Simulation summary

FeNi2B2 (C2/m) was studied in RPA@PBEsol (remark: doubtful: it includes the strain energy of another functional's geometry), where its ΔE_mix vs. Immm Fe3B2 and Immm Ni3B2 equals 91.53 meV/atom.